Calculated properties

Crystal & Symmetry & System & Theory & Remark & Result \\
\hline
wurtzite GaN & P63mc & As on N's site next to Fe on Ga's site, charge -1, spin 2, about C1 symmetry, nucleus: Ga with 4 N at 1.90 to 1.96 Å, 3.27 Å from the atom with the most spin & HSE06 hybrid DFT & the isotropic part lacks core polarization & ⁶⁹Ga A-tensor eigenvalue of least magnitude 7.76 MHz; intermediate-magnitude principal value of the ⁶⁹Ga hyperfine tensor 8.57 MHz; ⁶⁹Ga A-tensor eigenvalue of largest magnitude 10.2 MHz \\
substitutional W–V_Rh pair diffusion along the Σ3 (112)[1-10] symmetric tilt grain boundary in CsCl-type RhAl & - & - & r2SCAN meta-GGA & not checked against measurements; a path might leave an antisite behind & migration energy along [11-1] 3.98 eV; minimum migration barrier over directions, relative to the bulk value -0.06 eV; migration barrier in the easiest direction minus the bulk's, plus the segregation energy -0.83 eV \\
gas-phase dissociation Pt(CO)2(NCMe) → Pt(CO)(NCMe) + CO & - & NCMe: acetonitrile & r2SCAN-D4//ωB97X-D3(BJ) & not checked against measurements & bond dissociation energy at 0 K 1.01 eV \\
amorphous indium gallium zinc oxide with an atomic ratio of In:Ga:Zn = 2:1:3 & - & Zn atom (bonded to 4 O; 3.53 Å from the defect) at an O vacancy holding two H (charge 0; as two H on metals; the missing O was bonded to 4 In; nearest metals In at 2.2 Å, In at 2.3 Å, In at 2.4 Å, In at 2.8 Å and Zn at 3.0 Å) & LAK on r2SCAN geometries & such values missed their lab check; a learned potential made the glass & ⁶⁷Zn NMR quadrupolar coupling parameter C_Q 10.5 MHz \\
interstitial Si near the interface of SiO2 on Si(001) (model 3) & - & a-SiO2, 2.3 Å from interface 1, bonding 2 O + 2 Si (charge +2) / 3 Si (charge -2) & HSE06 hybrid DFT & one site in one model; one charge is only metastable; includes a wider rearrangement of the stack; the defect moves or rebonds away from this site; not converged with the cell's size; its depth differs with its charge; this method missed its lab check; includes rebonding & ΔQ (0/-2) 23.1 amu^½ Å \\
4H-SiC & P63mc & C on Si's site next to interstitial C, 4H polytype, charge +1, spin 1/2, on the quasi-cubic site of Si, about Cs symmetry, nucleus: C with 3 C at 1.40 to 1.52 Å, part of the defect and with the most spin & r2SCAN on HSE06 geometries & - & site spin magnetisation (Voronoi-cell integration) 0.604 electrons \\
wurtzite AlN:Si with 6.25% cation-site substitution and 2.08% of cation sites vacant for charge compensation & - & (0001) film, ε_xx = ε_yy = +1%, single SQS cell (Al44Si3N48), lowest unconstrained switching pathway found, 48 f.u. switched & HSE06 on r2SCAN+rVV10 geometries & - & computed band gap (at the transition state) 4.1 eV \\
cubic niobium (Nb) & Im-3m, no. 229 & substrate-free layer, 0.7 nm thick, parallel to the (110) plane, 3 atomic layers thick, top surface covered by an ordered hydrogen overlayer at 6.4 atoms nm⁻², T = 300 K, current ∥ [001] & RPBE on rescaled r2SCAN geometries & not checked against measurements & ballistic conductance per unit width G/W 12.3 G₀/nm; ballistic conductance per unit area 1.34 ×10¹⁵ S/m²; ballistic conductance per area normalized to the bulk value 0.710; CRTA conductivity divided by the bulk value at identical τ 0.655; ballistic conductance normalised by that of the bare film for the same transport direction 0.782 \\